SrGe4O9 [#5], on the lattice of CaGe4O9 | PBEsol | softest optical mode frequency at q = 0 (negative if unstable): 63.39 cm-1 | ⟨ε∞⟩: 3.567 | n∞ (orientational average): 1.889
Pb4Ge3Sn [P3m1] | r²SCAN | softest optical mode frequency at q = 0 (negative if unstable): 14.58 cm-1
Zr-Ta-Ru compound ZrTa2Ru [#99] | optPBE-vdW | softest optical mode frequency at q = 0 (negative if unstable): 113.8 cm-1
Ga4AlNSb4 [#160] | PBEsol | softest optical mode frequency at q = 0 (negative if unstable): -75.77 cm-1
Mo-Rh-Ni compound Mo3Rh2Ni [#187] | HSEsol | softest optical mode frequency at q = 0 (negative if unstable): 70.91 cm-1
RbCsIn2Se4 [P-6m2] | r²SCAN | softest optical mode frequency at q = 0 (negative if unstable): 31.70 cm-1 | ⟨ε∞⟩: 6.023 | n∞ (orientational average): 2.454
Rb-Mg-Bi compound RbMgBi [#129] | PBEsol | softest optical mode frequency at q = 0 (negative if unstable): 52.04 cm-1 | mean κ_lat (T = 300 K): 2.430 W/(m·K) | phonon thermal conductivity perpendicular to the c-axis at room temperature: 3.175 W/(m·K) | c-axis lattice thermal conductivity at room temperature: 0.940 W/(m·K) | average κL at room temperature (isotopically pure): 2.493 W/(m·K)
Y4AsBiSb2 [#65], -2.4% biaxial strain in the (001) plane | PBEsol | softest optical mode frequency at q = 0 (negative if unstable): 63.95 cm-1